DFT results

| Formula | Symmetry | Functional | Conduction-band effective mass [m₀] |
|---|---|---|---|
| Cd7S4TeSe2 | Cm, No. 8 | SOGGA | 0.08 |
| MgB2GeN4 | I-42m, No. 121 | PBEsol | 0.58 |
| CdBa2H6 | P-3m1, No. 164 | PBEsol | 0.35 |
| LaGeTaO6 | P-31c | MVS | 1.11 |